Calculated properties

ωB97M-V//ωB97X-D3(BJ) gives the reaction RuOI2(g) + e⁻ → RuOI(g) + I⁻(g) (remark: not checked against measurements; unsure, as CCSD(T) disagrees; a ground state's spin is unsure) an Eth (thermochemical, 0 K) of -0.68 eV.
B2GP-PLYP-D3(BJ)//ωB97X-D3(BJ) gives the reaction CuCl(NH2)(g) + e⁻ → Cu(NH2)(g) + Cl⁻(g) (remark: not checked against measurements; the double hybrid and the other functionals disagree) an Eth (thermochemical, 0 K) of -0.90 eV.
ωB97M-V//ωB97X-D3(BJ) gives the gas-phase dissociative electron attachment e⁻ + AcOMe → CH3CO + OCH3⁻ (parent molecule: methyl acetate) (remark: not checked against measurements) an Eth (thermochemical, 0 K) of 2.75 eV.
PBE0-D3(BJ)//ωB97X-D3(BJ) predicts that the EI fragmentation Mo(CO)5(PH3) + e⁻ → [CO]⁺ + Mo(CO)4(PH3) + 2e⁻ (gas phase) (remark: not checked against measurements) has an Eth (thermochemical, 0 K) of 15.75 eV.
r²SCAN-D4//ωB97X-D3(BJ) gives the reaction SbH2F(g) + e⁻ → SbHF⁺(g) + H(g) + 2e⁻ (remark: not checked against measurements) an Eth (thermochemical, 0 K) of 11.47 eV.
PBE0-D3(BJ)//ωB97X-D3(BJ) gives the gas-phase dissociative ionization e⁻ + Ru(Me-amd)2(CO)2 → Ru(Me-amd)2(CO) + CO⁺ + 2 e⁻ (Me-amd: N,N'-dimethylacetamidinato) (remark: not checked against measurements) an Eth (thermochemical, 0 K) of 15.87 eV.
ωB97M-V//ωB97X-D3(BJ) gives the gas-phase dissociative electron attachment e⁻ + MoCl(NCMe) → MoCl⁻ + MeCN (NCMe: acetonitrile) (remark: not checked against measurements; a ground state's spin is unsure) an Eth (thermochemical, 0 K) of 0.20 eV.
PBE0-D3(BJ)//ωB97X-D3(BJ) predicts that the reaction MoO2ClI(g) + e⁻ → MoO2Cl(g) + I⁻(g) (remark: not checked against measurements) has an Eth (thermochemical, 0 K) of -0.07 eV.
r²SCAN-D4//ωB97X-D3(BJ) gives the gas-phase dissociative electron attachment e⁻ + SeF6 → SeF5⁻ + F (remark: not checked against measurements) an Eth (thermochemical, 0 K) of -1.44 eV.
PBE0-D3(BJ)//ωB97X-D3(BJ) predicts that the gas-phase EI fragmentation pathway IrF(NH2) + e⁻ → [IrF]⁺ + NH2 + 2e⁻ (remark: not checked against measurements; a ground state's spin is unsure) has an Eth (thermochemical, 0 K) of 13.07 eV.
ωB97M-V//ωB97X-D3(BJ) predicts that the gas-phase dissociative ionization e⁻ + SnF4(OMe2) → SnF3(OMe2)⁺ + F + 2 e⁻ (remark: not checked against measurements) has an Eth (thermochemical, 0 K) of 12.46 eV.
PBE0-D3(BJ)//ωB97X-D3(BJ) predicts that the gas-phase dissociative electron attachment e⁻ + Sn(allyl)Cl3 → Sn(allyl)Cl2⁻ + Cl (remark: not checked against measurements) has an Eth (thermochemical, 0 K) of 0.44 eV.
ωB97M-V//ωB97X-D3(BJ) predicts that the gas-phase dissociative ionization e⁻ + GaMe(NMe2)2 → GaMe(NMe2) + NMe2⁺ + 2 e⁻ (remark: not checked against measurements; a ground state's spin is unsure; the ion is taken intact, though it has a lower isomer) has an Eth (thermochemical, 0 K) of 12.02 eV.
CCSD(T)//ωB97X-D3(BJ) gives the reaction CFClBr2(g) + e⁻ → CFBr2⁺(g) + Cl(g) + 2e⁻ an Eth (thermochemical, 0 K) of 11.17 eV.
CCSD(T)//ωB97X-D3(BJ) gives the gas-phase ion-pair formation e⁻ + Sb(SiH3) → Sb⁻ + SiH3⁺ + e⁻ (remark: not checked against measurements) an Eth (thermochemical, 0 K) of 9.18 eV.
r²SCAN-D4//ωB97X-D3(BJ) gives the gas-phase dissociative electron attachment e⁻ + MoO2Cl(OtBu) → MoO2Cl + OtBu⁻ (remark: not checked against measurements) an Eth (thermochemical, 0 K) of 2.67 eV.
PBE0-D3(BJ)//ωB97X-D3(BJ) gives the gas-phase ion-pair formation e⁻ + Ir(OMe)2 → Ir(OMe)⁻ + OCH3⁺ (rearranged) + e⁻ (remark: not checked against measurements; a ground state's spin is unsure) an Eth (thermochemical, 0 K) of 9.56 eV.
PBE0-D3(BJ)//ωB97X-D3(BJ) predicts that the reaction WCl5(C2H4)(g) + e⁻ → WCl4(C2H4)(g) + Cl⁻(g) (remark: not checked against measurements; a ground state's spin is unsure) has an Eth (thermochemical, 0 K) of -1.03 eV.
ωB97M-V//ωB97X-D3(BJ) gives the reaction CF3CH2CH3(g) + e⁻ → CF3CH2CH2⁺(g) + H(g) + 2e⁻ (parent molecule: 1,1,1-trifluoropropane) an Eth (thermochemical, 0 K) of 13.03 eV.
CCSD(T)//ωB97X-D3(BJ) gives the formation of the ZnH⁺/OH⁻ ion pair in electron collisions with free ZnH(OH) molecules (remark: not checked against measurements) an Eth (thermochemical, 0 K) of 10.52 eV.
B2GP-PLYP-D3(BJ)//ωB97X-D3(BJ) predicts that the dissociative attachment process e + TeHF → F + TeH⁻ in the gas phase (remark: not checked against measurements) has an Eth (thermochemical, 0 K) of 1.38 eV.
PBE0-D3(BJ)//ωB97X-D3(BJ) gives the gas-phase dissociative ionization e⁻ + TaF5(OMe2) → TaF5⁺ + Me2O + 2 e⁻ (remark: not checked against measurements) an Eth (thermochemical, 0 K) of 14.27 eV.
r²SCAN-D4//ωB97X-D3(BJ) gives the gas-phase ion-pair formation e⁻ + Cu(nacnac)(PH3) → Cu(PH3)⁻ (as loosely held pieces) + nacnac⁺ (rearranged) + e⁻ (nacnac: N,N'-dimethyl-2,4-pentanediiminato) (remark: not checked against measurements) an Eth (thermochemical, 0 K) of 8.12 eV.
r²SCAN-D4//ωB97X-D3(BJ) gives the gas-phase dissociative electron attachment e⁻ + AlMe(vinyl) → Al(vinyl) + CH3⁻ (remark: not checked against measurements) an Eth (thermochemical, 0 K) of 2.12 eV.
r²SCAN-D4//ωB97X-D3(BJ) gives the gas-phase dissociative electron attachment e⁻ + TaH3 → TaH2⁻ + H (remark: not checked against measurements; a ground state's spin is unsure) an Eth (thermochemical, 0 K) of 2.34 eV.
CCSD(T)//ωB97X-D3(BJ) predicts that the gas-phase dissociative ionization e⁻ + GaCl2(NH3) → GaCl2⁺ + NH3 + 2 e⁻ (remark: not checked against measurements) has an Eth (thermochemical, 0 K) of 9.06 eV.
r²SCAN-D4//ωB97X-D3(BJ) gives the gas-phase dissociative electron attachment e⁻ + SiBr(OMe)2 → SiBr(OMe)⁻ + OCH3 (remark: not checked against measurements) an Eth (thermochemical, 0 K) of 2.20 eV.
CCSD(T)//ωB97X-D3(BJ) gives the gas-phase dissociative ionization e⁻ + SnF2 → SnF⁺ + F + 2 e⁻ (remark: not checked against measurements) an Eth (thermochemical, 0 K) of 12.50 eV.
ωB97M-V//ωB97X-D3(BJ) predicts that the reaction MoO2H2(g) + e⁻ → MoO2H(g) + H⁻(g) (remark: not checked against measurements) has an Eth (thermochemical, 0 K) of 2.21 eV.
B2GP-PLYP-D3(BJ)//ωB97X-D3(BJ) predicts that the gas-phase dissociative ionization e⁻ + TiMe4 → TiMe3 + CH3⁺ + 2 e⁻ (remark: not checked against measurements) has an Eth (thermochemical, 0 K) of 12.50 eV.
B2GP-PLYP-D3(BJ)//ωB97X-D3(BJ) gives the gas-phase dissociative ionization e⁻ + CH2=CHCN → C2H3 + CN⁺ + 2 e⁻ (parent molecule: acrylonitrile) (remark: this method's mean absolute error is over its lab check's limit) an Eth (thermochemical, 0 K) of 19.84 eV.
ωB97M-V//ωB97X-D3(BJ) predicts that the dipolar dissociation (DD) channel e⁻ + RuHF3 → F⁻ + [RuHF2]⁺ + e⁻ (gas phase) (remark: not checked against measurements; a ground state's spin is unsure) has an Eth (thermochemical, 0 K) of 10.43 eV.